Simulation summary

| formula | case | theory | remark | defect-induced band shift relative to the Fermi level in cation plane 7 [eV] | defect-induced band shift relative to the Fermi level in cation plane 8 [eV] |
|---|---|---|---|---|---|
| polar Pca2_1 Hf0.5Zr0.5O2(001) slab between the Ti faces of two TiN(111) electrodes shorted together | 8 cation planes thick, ordered alloy, rock-salt TiN strained to fit the film, abrupt single-domain model, polarization counted from cubic fluorite, polarized from bottom to top, with one O vacancy between cation planes 1 and 2 from the bottom, on a site that is fourfold in the bulk, one per 79 Å², neutral cell, planes counted from the interface that the polarization points away from | r2SCAN+rVV10 | not checked against measurements; the film became distorted at an interface | -0.01 | 0.00 |